First-principles data

According to DFT-r2SCAN, a-Ga0.5Zr0.5O1.5N0.17 deposited on GaN (remark: a learned potential made the glass) has a density ρ of the insulating film of 5.092 g cm⁻³ and an electronic dielectric constant of the gate insulator of 4.152.